Simulation summary

Y2NiGe3 [P6/mmm], neutral Ge-on-Ni antisite, 24-atom cell / DFT-PBEsol / average DOS within approximately ±0.4 eV of the Fermi level 0.367 states/eV per atom
Sc2Pd2Sn [P4/mbm], Sb substituting for Sn, 1 in 6 / DFT-r2SCAN / average DOS within approximately ±0.4 eV of the Fermi level 0.528 states/eV per atom
La3Ir7Pd2 [C2/m] / OFR2 / average DOS within approximately ±0.4 eV of the Fermi level 0.832 states/eV per atom
Ca3La6B2CSn3 [C2/m] / DFT-PBEsol / average DOS within approximately ±0.4 eV of the Fermi level 0.492 states/eV per atom / CaLa2CSn–CaLa2BSn mixing energy (P4/mmm endmembers as reference) 0.080 meV atom⁻¹
La2Ir4ZnGe3 [P-4m2] / DFT-HSE06 / average DOS within approximately ±0.4 eV of the Fermi level 0.435 states/eV per atom
TaV2N3 [R32] / DFT-PBEsol / average DOS within approximately ±0.4 eV of the Fermi level 0.191 states/eV per atom / G_VRH 254.0 GPa / VRH-averaged elastic modulus E 615.2 GPa / highest Γ-point phonon frequency of the simulation cell 679.8 cm^-1 / TaN–VN mixing energy (P-6m2 endmembers as reference) 27.77 meV atom⁻¹ / VRH Poisson's ratio 0.211
Si5C [P2/m], point defect As_C, 1 in 4 / DFT-PBEsol / average DOS within approximately ±0.4 eV of the Fermi level 0.103 states/eV per atom
Ca8As5P [I-4], Ge substituting for As (site 1 of 2), 1 in 10 / TM / average DOS within approximately ±0.4 eV of the Fermi level 0.480 states/eV per atom
IrCo5Ni4 [P3m1], point defect Pd_Ni (site 2 of 4), 8.33% Pd / BEEF-vdW / average DOS within approximately ±0.4 eV of the Fermi level 1.203 states/eV per atom / spin polarization P close to the Fermi level -57.65 % / net spin magnetization integrated over the cell 34.39 Bohr magnetons / maximum local spin moment 1.839 Bohr magnetons
BaIrGa6 [P4/mmm] / DFT-HSE06 / average DOS within approximately ±0.4 eV of the Fermi level 0.328 states/eV per atom
Y3AgIn5 [P31m], neutral point defect In_Y, 27-atom cell / DFT-r2SCAN / average DOS within approximately ±0.4 eV of the Fermi level 0.429 states/eV per atom
Cu2GeS3 [Imm2], Cl substituting for S (next to 3 Cu and 1 Ge), 1 in 15 / DFT-r2SCAN / average DOS within approximately ±0.4 eV of the Fermi level 0.212 states/eV per atom
Nb6RuIn [Pm-3], Au substituting for Ru, 1 in 4 / vdW-DF-cx / average DOS within approximately ±0.4 eV of the Fermi level 0.924 states/eV per atom
Mn2Ge [I4/mmm], point defect Fe_Mn (12-fold site), 25% Fe / AM05 / average DOS within approximately ±0.4 eV of the Fermi level 0.798 states/eV per atom / spin polarization P close to the Fermi level -1.16 % / net spin magnetization integrated over the cell 8.934 Bohr magnetons / maximum local spin moment 2.471 Bohr magnetons
Pt3Al [Pm-3m], point defect Sn_Al, 1 in 8 / DFT-PBEsol / average DOS within approximately ±0.4 eV of the Fermi level 0.563 states/eV per atom
Ca4MgAg [P4/mmm], point defect In_Mg, 11.1% In / rev-vdW-DF2 / average DOS within approximately ±0.4 eV of the Fermi level 0.874 states/eV per atom
Hf3Ru4Fe [P4/mmm], neutral point defect V_Hf (8-fold site), 32-atom cell / DFT-r2SCAN / average DOS within approximately ±0.4 eV of the Fermi level 0.534 states/eV per atom / spin polarization P close to the Fermi level 13.87 % / maximum local spin moment 3.456 Bohr magnetons
ordered Sr0.5Ca0.5AuSn [P-3m1], point defect Eu_Sr, 1 in 6 / DFT-PBEsol / average DOS within approximately ±0.4 eV of the Fermi level 0.558 states/eV per atom / spin polarization P close to the Fermi level 32.58 % / net spin magnetization integrated over the cell 6.887 Bohr magnetons / maximum local spin moment 6.833 Bohr magnetons
Y2Si3 [C2/m] / DFT-PBEsol / average DOS within approximately ±0.4 eV of the Fermi level 0.291 states/eV per atom
CoPtNiAl3 [P4/mmm], point defect Li_Ni, 1 in 8 / DFT-PBEsol / average DOS within approximately ±0.4 eV of the Fermi level 0.431 states/eV per atom
AgGa2Se4 [I-4], point defect Cd_Ga (site 2 of 2), 1 in 10 / DFT (LDA) / average DOS within approximately ±0.4 eV of the Fermi level 0.629 states/eV per atom
Co3Si [I4/mmm] / DFT-r2SCAN / average DOS within approximately ±0.4 eV of the Fermi level 0.972 states/eV per atom / spin polarization P close to the Fermi level -62.84 % / maximum local spin moment 1.595 Bohr magnetons
YPt2Al3 [P-3m1] / TM (remark: doubtful) / average DOS within approximately ±0.4 eV of the Fermi level 0.383 states/eV per atom
Zr5GaSn2 [C2/c] / DFT-HSE06 / average DOS within approximately ±0.4 eV of the Fermi level 0.716 states/eV per atom